- ordered Mg0.5Zn0.5O (Pm), nitrogen substitutional on oxygen (N_O) (site 2 of 6), substitution level 1/16: r2SCAN meta-GGA energy of substitution 5.65 eV